Computed values

| Compound | Symmetry | Functional | Magnetic moment [μB/atom] |
|---|---|---|---|
| Ba4Sr3Ag | P4/mmm | r²SCAN | 0.0 |
| CeGeOS2 | P2_1/m | r²SCAN | 0.0 |